| Compound | Space group | Functional | Remark | ΔE_mix vs. P4/mmm Ba5Bi2O2 and P4/mmm Ca5Bi2O2 [meV per atom] |
|---|---|---|---|---|
| orthorhombic BaCa4Bi2O2 | Pmm2 | r2SCAN+D3(BJ) | doubtful: it includes the strain energy of another functional's geometry | 61.25 |
| tetragonal Ba2Ca3Bi2O2 | P-4m2 | DFT-PBEsol | doubtful: the cell and its end members may not have kept one structure | 55.51 |